Compound; Case; Method; Remark; Result
reaction CO2* → CO* + O* on Ir(111) precovered with 3.9 CO per nm²; supercell area of 1.03 nm²; harmonic transition-state theory on rev-vdW-DF2; this method missed its lab check on clean surfaces' barriers; "log10 of the forward rate coefficient in s⁻¹ at 200 °C 3.4; log10 of the forward rate coefficient in s⁻¹ at 300 °C 4.7; log10 of the forward rate coefficient in s⁻¹ at 400 °C 5.6; log₁₀(k_−1/s⁻¹), reverse step, per site with θ = 1 for each reacting adsorbate, T = 300 °C 1.6; decadic logarithm of the reactive sticking coefficient at 300 °C in the absence of blocking by the layer -8.0"
the reaction CHCHCCH(O)CH2CH2CC* → CHCHCCH(O)CH2CHCC* + H* on Rh(100); -; harmonic transition-state theory on rev-vdW-DF2; this method missed its lab check on barriers; "log10 of the forward rate coefficient in s⁻¹ at 200 °C 3.0; log10 of the forward rate coefficient in s⁻¹ at 300 °C 4.8; log10 of the forward rate coefficient in s⁻¹ at 400 °C 6.1; log₁₀(k_−1/s⁻¹), reverse step, per site with θ = 1 for each reacting adsorbate, T = 300 °C 8.6"